## BaPd₂Al₃ (P6/mmm)
BLYP results
remark: doubtful: it relaxed to a cell whose proportions differ from the given one's by over 8%
V/N: 21.7 A^3/atom

## Ni₄AuGa₃ (P4/mmm)
r2SCAN+rVV10 results
V/N: 12.3 A^3/atom